Computed values

According to LC-ωPBE-D3(BJ)/SMD//B3LYP-D4, SiGeSn cluster model Si(SiH₃)(SnH₃)(OH)-H undergoing Si-H oxidation by H₂O₂ in water (one-step oxidation, [etchant] = 1 M, 3 extra explicit H2O) (remark: this method missed its lab check) has a Gibbs free energy of the transition state (Si–O and H–O formation, Si–H and O–O cleavage) relative to the separated reactants at 25 °C of 155.3 kJ/mol.

According to PBEsol on r2SCAN geometries, an extra Mo atom in amorphous CaMgSi2O6 (charge +3, mean over cells) (remark: not checked against measurements; a learned potential made the glass; a lower path may be missing) has a barrier for 10 Å migration out of its deepest site of 3.99 eV.

At the r2SCAN ΔSCF on HSE06 geometries level, a Hf atom (bonded to 6 O at 1.98 to 2.29 Å; 2.3 Å from the defect's centre; 0.5 Å into the amorphous HfO2 from the interface) at an O vacancy (charge +2; 0.9 Å into the amorphous InGaZnO4 from the interface) in a stack of amorphous HfO₂ film on amorphous InGaZnO₄ (remark: atoms' shifts narrowly missed their lab check; one small model of the interface; includes a wider rearrangement of the stack; the frozen core made Hf's shifts 21% too large in test molecules) shows a Hf 4f CLS vs. the same atom with the defect absent of 0.49 eV.

At the ωB97M-V/SMD//B3LYP-D4 level, the aqueous cleavage of the Si-O bond of Si(OH)2-O in the ring Si(OH)2O(Si(OH)2O) (a cluster model of strained SiO2) by H3PO4 (3 further explicit waters, etchant at 1 mol/L, associative path) (remark: this method missed its lab check) shows a ΔG for forming the first intermediate, an adduct, from the separate reactants at 25 °C of -0.6 kJ/mol and a G(product complex) − G(separated reactants) at 25 °C of -78.0 kJ/mol.